Simulation summary

* a 6-atom Au cluster on monolayer 1T-SnS2, lowest form found, unreacted with the surface: HSE06+D3(BJ)//r2SCAN+rVV10 (remark: the same calculation in r2SCAN+rVV10 missed its lab check) binding energy per atom against free atoms (positive if bound) 2.31 eV, energy to split into adsorbed clusters of 4 and 2 atoms 1.73 eV
* beta-silicon nitride, Hf–C defect pair (Hf_Si–C_Si), charge -1, spin 1/2, about Cs symmetry, nucleus: N with 1 C at 1.38 Å, 1 Si at 1.69 Å and 1 Hf at 2.03 Å, 1.38 Å from the atom with the most spin: HSE06 hybrid DFT isotropic ¹⁴N hyperfine coupling a -5.41 MHz, axial ¹⁴N hyperfine coupling b (A∥ = a + 2b) 1.65 MHz, quadrupole coupling eQVzz/h of ¹⁴N 3.20 MHz, field-gradient asymmetry η 0.64, net spin on the atom (in its Voronoi cell) 0.025 electrons, net s spin on the atom (in its PAW sphere) -0.002 electrons
* SiOCN (amorphous, 11 at% H, model formula Si40O40N18C10H14), reaction Si-C + CH3OH → Si-OCH3 + H-C of one molecule with one Si-C bond, at one 1.91 Å Si–C bond selected for a low transition-state energy, attacked Si coordinated by 1 O and 3 C, leaving C by 4 Si at 106°, 107° and 122° to that bond: PBE0-D3(BJ) on r2SCAN+rVV10 geometries (remark: not checked against measurements; the glass is a bond-switching model) energy of the molecule beside the bond before it reacts (relative to the free gas and the empty glass) -0.57 eV
* MgO (Fm-3m), F on O's site next to Ti on Mg's site, charge 0, spin 3/2, about Cs symmetry, nucleus: Ti with 5 O at 2.22 to 2.23 Å and 1 F at 2.28 Å, part of the defect and with the most spin: HSE06 hybrid DFT (remark: transition-metal guests' couplings missed their lab check; much of the isotropic part may be the PAW potential's error; the orbital term is left out, and may be large) isotropic ⁴⁷Ti hyperfine coupling a 17.1 MHz
* nickel monoaluminide (NiAl) (Pm-3m), randomly distributed Zn_Al substitutional defects, Al-site fraction 24%, overall site fraction 11.8/100, no phonons, direction-averaged: PBEsol + Kubo-Greenwood residual resistivity 3.3 μΩ cm, residual resistivity per defect concentration 0.28 μΩ cm per % of sites
* wurtzite GaN (P63mc), Fe on Ga's site next to In on Ga's site, net spin 5 μB at charge 0 and 4 μB at charge -1, in a metastable form at charge -1: r2SCAN meta-GGA (remark: one charge would lose its carrier to a band; this method missed its lab check) transition level above valence band (0/-1) 2.50 eV, transition level below conduction band (0/-1) -0.13 eV
* Ga2O3 in the amorphous state, O atom (bonded to 3 Ga; 2.89 Å from the defect) at an O vacancy (charge +2; the missing O was bonded to 3 Ga; nearest metals Ga at 2.1 Å, Ga at 2.1 Å, Ga at 2.2 Å, Ga at 3.1 Å and Ga at 3.1 Å): HSE06 on r2SCAN geometries (remark: such values missed their lab check; a learned potential made the glass) quadrupole coupling C_Q of ¹⁷O 5.93 MHz
* α-cristobalite SiO2(101) with 4.9 single silanols per nm², reaction O-H* + ZrBr4 → O-ZrBr3* + HBr (first ligand exchange), 1.63 nm² cell: r2SCAN+rVV10 change in the cell's outward dipole (after the step, with any gaseous product gone, from the surface before the step) -0.22 e Å
* bare (110) surface of rutile TiO2, etch step *TiCl + HCl(g) → *TiCl-Cl + H (on 1 O) (HCl splitting its H-Cl bond; once the site has reacted with 1 HCl), 1.15 nm^2 surface supercell: ωB97M-V//r2SCAN+rVV10 (remark: not checked against measurements; other bonds change too; sensitive to the slab's thickness) reaction energy (from the separated reactants to the product) -1.31 eV
* gaseous TaEtCl2, name: dichloro(ethyl)tantalum: binary-encounter-Bethe (BEB) theory on G0W0 levels//ωB97X-D3(BJ) (remark: not checked against measurements; a ground state's spin is unsure) electron-impact ionization rate coefficient (Maxwellian electrons, kT = 2 eV) 8.2e-16 m³/s, electron-impact ionization rate coefficient (Maxwellian electrons, kT = 3 eV) 5.4e-15 m³/s, electron-impact ionization rate coefficient (Maxwellian electrons, kT = 5 eV) 3.1e-14 m³/s, electron-impact ionization rate coefficient (Maxwellian electrons, kT = 10 eV) 1.4e-13 m³/s
* In2O3 in the amorphous state, O atom (bonded to 4 In; 3.25 Å from the defect) at two interstitial H from a split H2 (charge 0; as one H on metal and a hydroxyl; the metals nearest to either H are In at 1.9 Å, In at 2.1 Å, In at 2.6 Å, In at 2.6 Å and In at 3.1 Å): LAK on r2SCAN geometries (remark: such values missed their lab check; a learned potential made the glass; includes a lasting rearrangement of the glass) quadrupole coupling C_Q of ¹⁷O -2.09 MHz
* amorphous In-Ga-Zn oxide (In:Ga:Zn = 3:2:1), Ga atom (bonded to 4 O; 3.83 Å from the defect) at interstitial H (charge -1; as a hydroxyl; nearest metals In at 2.5 Å, In at 2.6 Å, Ga at 2.6 Å, In at 2.6 Å and In at 2.8 Å): HSE06 on r2SCAN geometries (remark: such values missed their lab check; a learned potential made the glass; it may ionize in a larger cell; metals trap two of the electrons, and in HSE06 such forms are almost never as stable as charge +1) quadrupole coupling C_Q of ⁷¹Ga 23.3 MHz